1. a-Al2O3 (7.2 OH/nm²), reaction O-H* + MoO2Cl2 → O-MoO2Cl* + HCl at a full inhibitor layer of ethanol (bound by EtOH + OH* → C2H5O* + H2O; 5.4 per nm²), 1.11 nm² supercell, gas pressure 10 Pa: transition-state theory on rev-vdW-DF2//r2SCAN+rVV10 (remark: not checked against measurements; one patch of a glass that a learned potential made; the slab has a lower form; with estimated vibrations) log10 of the site-normalized net reaction rate in s⁻¹ at 250 °C, with competing channels neglected -0.4, log10 of the site-normalized net reaction rate in s⁻¹ at 400 °C, with competing channels neglected -0.6, log10 of the site-normalized net reaction rate in s⁻¹ at 550 °C, with competing channels neglected -0.6
2. Ni substitutional at the Mo site of freestanding single-layer 2H-MoS2: dielectric-dependent range-separated hybrid r2SCAN (remark: such values missed their lab check) (0/+1) level relative to the valence band maximum 0.67 eV, (0/+1) level's depth below the conduction band minimum 2.08 eV, ε(+1/0) − E_vac -5.99 eV, (-1/0) level relative to the valence band maximum 1.74 eV, (-1/0) level's depth below the conduction band minimum 1.01 eV, ε(0/-1) − E_vac -4.92 eV
3. low quartz (SiO2), Al_{Si}–H_{i} pair, charge +1, spin 1/2, about C1 symmetry, nucleus: Al with 4 O at 1.66 to 1.83 Å, part of the defect, 1.76 Å from the atom with the most spin: HSE06 (remark: HSE06, which gave the structure, may spread the hole too far) aluminum-27 nuclear quadrupole coupling eQV_zz/h -15.2 MHz, quadrupole asymmetry parameter 0.32, net unpaired spin inside the atomic Voronoi polyhedron -0.013 electrons, s-orbital spin population in the atom's PAW sphere -0.004 electrons, l = 1 component of the spin population in the atom's PAW sphere -0.008 electrons, d-projected spin magnetization within the atom's PAW sphere -0.002 electrons
4. sp²-hybridized amorphous BN, reaction B-N + H2 → B-H + H-N of one molecule with one B-N bond, breaking one 1.48 Å bond, chosen for its low saddle-point energy, between an attacked B with 3 N ligands and a leaving N linking 3 B at 102° and 143° to the bond: r2SCAN+rVV10 (remark: the glass is a bond-switching model; other bonds change too) ZPE correction to the reaction energy (from the gas-phase molecule and pristine glass) 0.31 eV
5. the gas-phase protolysis Pt(MeCp)(CH3)3 + HCOOH → Pt(HCOO)(MeCp)(CH3)2 + CH4: r2SCAN-D4//ωB97X-D3(BJ) (remark: the same calculation in ωB97M-V missed its lab check on transition metals' reaction enthalpies) ΔrH(298 K) -40.2 kJ mol⁻¹
6. tetragonal (P42/nmc) ZrO2 with Al on 6.25% of the cation sites and compensating vacancies on 1.56% of the O sites, clamped to the polar phase's (001) plane at -2% biaxial strain, in its own lowest orientation, one quasi-random Zr30Al2O63 cell: r2SCAN (remark: the same calculation in r2SCAN+rVV10 missed its lab check) energy difference from the polar Pca2_1 film, E − E_film(Pca2_1) -4.5 meV per formula unit
7. interstitial Ag in amorphous Na2Si2O5, electron chemical potential at midgap: r2SCAN+rVV10 on r2SCAN geometries (remark: not checked against measurements; a learned potential made the glass) charge state with the lowest formation energy 1 e
8. 3C-SiC, Be_{C}, uncharged, 2 unpaired e⁻: PBEsol (partly with r2SCAN force constants) + T-matrix and Boltzmann transport (remark: the same calculation in r2SCAN missed its lab check; leaves out scattering by the defect's spin or reorientation; may not be converged in the phonon mesh; from a small supercell, whose images affect the defect strongly) defect concentration at which κ_latt(300 K) is 10% below its defect-free value 1.3e+18 cm^-3, defect concentration at which κ_latt(300 K) is 50% below its defect-free value 2.6e+19 cm^-3
9. 2H-WSe2 (space group No. 194), Er_{W}: DD-RSH-CAM d_min(Er–Se), q = 0 2.69 Å, off-center displacement of Er (charge state 0) 0.02 Å, d_min(Er–Se), q = -1 2.68 Å, off-center displacement of Er (charge state -1) 0.01 Å, d_min(Er–Se), q = -2 2.69 Å, off-center displacement of Er (charge state -2) 0.01 Å
10. In-Ga-Zn oxide (amorphous, 1:3:2 metal atomic ratio), Ga atom (neighbours O at 1.79, 1.82 and 1.86 Å; nearest metal Ga at 2.72 Å; 1.69 Å from the defect) at an O vacancy holding one H (charge 0; as H on metal; the missing O was bonded to 3 Ga; nearest metals Ga at 1.7 Å, Ga at 2.0 Å, Ga at 2.1 Å, Ga at 3.4 Å and Ga at 3.6 Å): LAK on r2SCAN geometries (remark: a learned potential made the glass; this form is never the stable one in HSE06) s-orbital spin population in the atom's PAW sphere 0.041 electrons, p contribution to the atom's net spin in its projector augmented-wave (PAW) sphere 0.065 electrons, local d spin magnetization in the PAW sphere 0.014 electrons
11. trigonal LiZrSe2 (space group No. 164), r2SCAN-optimized geometry: r2SCAN (remark: the lattice has imaginary phonons at 295 K in one or more functionals) average Fermi velocity 5.80 ×10⁵ m/s
12. CH3CHCHC(CH3)O on Al/Sc-terminated Al3Sc(111): rev-vdW-DF2 (remark: this method missed its lab check) binding energy to the surface (negative if bound) -2.26 eV, formation energy w.r.t. CH4(g) + H2O(g) + H2(g) 3.14 eV
13. otherwise saturated H/Si(001)-(2×1) surface, reaction GeH3Cl(g) → GeH3* + Cl* (dissociative adsorption) at the two atoms of one dimer (bare Si and bare Si), 2.36 nm² supercell: transition-state theory on HSE06-D3(BJ)//r2SCAN+rVV10 (remark: r2SCAN+rVV10 missed its lab check on barriers) log10 of the reaction rate per free site (s⁻¹) from the gas phase at 1 Torr and 800 °C 4.2, log10 of the reaction rate per free site (s⁻¹) from the gas phase at 1 Torr and 1000 °C 4.0, log10 surface reaction rate constant (s⁻¹, from the adsorbed state, 400 °C) 11.7, log10 surface reaction rate constant (s⁻¹, from the adsorbed state, 600 °C) 11.8, log10 surface reaction rate constant (s⁻¹, from the adsorbed state, 800 °C) 11.9, log10 surface reaction rate constant (s⁻¹, from the adsorbed state, 1000 °C) 12.0
14. bixbyite In2O3 (space group Ia-3), S on O's site, neutral: r2SCAN d(S–In) to the closest In atom 2.35 Å, S–In stretching force constant for the nearest In atom 10.7 eV/Å², interatomic distance r_S–In (2nd nearest In) 2.43 Å, S–In stretching force constant for the 2nd nearest In atom 7.8 eV/Å², distance between S and its 3rd closest In neighbor 2.44 Å, k_stretch(S–In) for the 3rd nearest In 7.3 eV/Å²
15. H transfer to the surface, SiHOC(CF3)(CHC(CF3)(O))* → SiOC(CF3)(CHC(CF3)(O))* + H*, on Ru(0001): harmonic transition-state theory on r2SCAN+rVV10//rev-vdW-DF2 (remark: the same calculation in rev-vdW-DF2 missed its lab check on barriers) log10 of the rate constant of the forward reaction in s⁻¹ at 200 °C 13.0, log10 of the rate constant of the forward reaction in s⁻¹ at 300 °C 13.1, log10 of the rate constant of the forward reaction in s⁻¹ at 400 °C 13.1, lg(k_rev/s⁻¹) at 300 °C, site-normalised, unit coverages 9.7
16. amorphous Si3N4 surface with 4.3 NH2 nm⁻² and 4.3 NH nm⁻², reaction Ru(tmm)(CO)3 → Ru(tmm)(CO)2* + CO (Ru(tmm)(CO)3 = tricarbonyl(trimethylenemethane)ruthenium) at a full inhibitor layer of trichloro(propyl)silane (bound by Si(nPr)Cl3 + H* → SiC3H7Cl2* + HCl; 2.6 per nm²), 1.16 nm² supercell: optB88-vdW//r2SCAN+rVV10 (remark: not checked against measurements; its edge-sharing tetrahedra may be unusually reactive; one patch of a glass that a learned potential made; the slab has a lower form) reaction energy before product desorption, relative to the separated reactants 0.95 eV, E(separated products) − E(separated reactants) 1.18 eV